DFT results

## Zr2AlN MAX phase
GGA-PBEsol results
bulk modulus: 151 GPa

## As1 Pd3 in Pnma, no. 62
r²SCAN results
bulk modulus: 151 GPa

## Mn1 O6 Ti2 Zn1 in R3, no. 146
r²SCAN+U results
bulk modulus: 184 GPa

## Si4 Ti5 in P41212, no. 92
r²SCAN results
bulk modulus: 151 GPa